{"formula": "pristine GaN(101̄0)", "case": "etch step CH2F2(g) → CH2F (on 1 N) + F (on 1 Ga) (CH2F2 breaking its C-F bond), 0.99 nm² cell", "xc": "r2SCAN+rVV10", "remark": "charges from the smooth valence density", "q_Bader(reacting Ga) at the TS [e]": 1.72, "q_Bader(reacting N) at the TS [e]": -1.50, "q_Bader(reacting C) at the TS [e]": 0.74, "q_Bader(reacting F) at the TS [e]": -0.70}